At the r²SCAN level, an O atom (bonded to 3 Ga at 1.87 to 1.94 Å) in amorphous In-Ga oxide (In:Ga = 1:2) (defect-free, quenched sample 2) (remark: such values missed their lab check; a learned potential made the glass) shows a quadrupole coupling C_Q of ¹⁷O of 4.88 MHz and a field-gradient asymmetry η of 0.64.

According to HSE06 on r2SCAN geometries, an O atom (bonded to 4 Zn; 3.43 Å from the defect) at interstitial H (charge -1; as H on metal; nearest metals Zn at 1.6 Å, Zn at 1.7 Å, Zn at 2.7 Å, Zn at 2.8 Å and In at 2.8 Å) in amorphous In-Zn-O with In:Zn = 1:5 (remark: such values missed their lab check; a learned potential made the glass; usually not the lowest form at this charge) has a quadrupole coupling C_Q of ¹⁷O of 2.12 MHz.

According to LAK on r2SCAN geometries, an O atom (neighbours Ga at 1.90 Å (which has 4 O), In at 2.11 Å (5 O), In at 2.13 Å (5 O); 2.66 Å from the defect) at an O vacancy holding one H (charge -1; as H on metal; the missing O was bonded to 1 In, 1 Ga and 1 Zn; nearest metals In at 1.8 Å, Zn at 1.9 Å, Ga at 2.1 Å, In at 2.7 Å and In at 3.5 Å) in amorphous InGaZnO4 (remark: such values missed their lab check; a learned potential made the glass; it may ionize in a larger cell; metals trap two of the electrons, and in HSE06 such forms are almost never as stable as charge +1) has a quadrupole coupling C_Q of ¹⁷O of 3.42 MHz and a field-gradient asymmetry η of 0.60.

According to LAK on r2SCAN geometries, an O atom (bonded to 3 In at 2.12 to 2.23 Å) in amorphous indium gallium zinc oxide with an atomic ratio of In:Ga:Zn = 3:1:2 (non-defective cell, melt-quench realization 7) (remark: such values missed their lab check; a learned potential made the glass) has a quadrupole coupling C_Q of ¹⁷O of 2.04 MHz.